Compound	Case	Method	Remark	Result
C–O cleavage step CO(a) → C(a) + O(a) on the Ru(10-15) facet precovered by CO at a surface density of 8.9 per nm²	1.35 nm² cell	r2SCAN+rVV10//rev-vdW-DF2	the same calculation in rev-vdW-DF2 missed its lab check on clean surfaces' barriers; the layer rearranges into a higher form than its reference, and a lower one may exist; the search may have missed a lower arrangement of the layer	forward activation barrier from the adsorbed reactant 1.19 eV; reverse activation energy relative to the separately adsorbed products 1.07 eV; transition-state energy relative to that on the clean surface, both referenced to the gas phase 0.62 eV
NH₃* dissociation to NH₂* + H* on (CH₃)₃CN/Mo(110) with 2.9 (CH₃)₃CN species/nm²	1.75 nm² cell	optB88-vdW//rev-vdW-DF2	the same calculation in rev-vdW-DF2 missed its lab check on clean surfaces' barriers	forward activation barrier from the adsorbed reactant 0.71 eV; reverse activation energy relative to the separately adsorbed products 1.70 eV